Formula, Space group, System, Functional, Result
Ni2AuCd, P4/mmm, "+1% uniaxial strain along [100], other dimensions held", r2SCAN, nearest-neighbor distance averaged over all atoms 2.663 Å; shortest bond length from Ni to its first coordination sphere 2.663 Å; longest Ni–neighbour distance in the first coordination sphere 2.888 Å
YLuO3, Pnma, "under biaxial strain of +4.5% in the (001) plane, other dimensions fixed", r2SCAN, nearest-neighbor distance averaged over all atoms 2.226 Å; shortest bond length from Y to its first coordination sphere 2.245 Å; longest Y–neighbour distance in the first coordination sphere 2.637 Å
Hf2InS, R3m, in the Ti2InS lattice, r2SCAN, nearest-neighbor distance averaged over all atoms 2.537 Å; average Hf-site bond length (3 nearest neighbors) 2.415 Å
InAl3N2As2, P3m1, on the lattice of GaAl3N2As2, r2SCAN, nearest-neighbor distance averaged over all atoms 2.036 Å; average In-site bond length (3 nearest neighbors) 2.163 Å
TaRu, Pmmn, in the MoRu lattice, PBEsol, nearest-neighbor distance averaged over all atoms 2.583 Å; average Ta-site bond length (12 nearest neighbors) 2.744 Å
BeMg3Te4, Cm, "-1.5% strain along [010], no Poisson relaxation", r2SCAN, nearest-neighbor distance averaged over all atoms 2.616 Å; shortest bond length from Mg to its first coordination sphere 2.736 Å; longest Mg–neighbour distance in the first coordination sphere 2.842 Å
Zr4Zn3In, P4/mmm, on the lattice of Zr4Au3In, PBEsol, nearest-neighbor distance averaged over all atoms 2.963 Å; average Zn-site bond length (12 nearest neighbors) 3.002 Å
NiP2, Pnnm, in the NiAs2 lattice, r2SCAN, nearest-neighbor distance averaged over all atoms 2.297 Å; average P-site bond length (4 nearest neighbors) 2.362 Å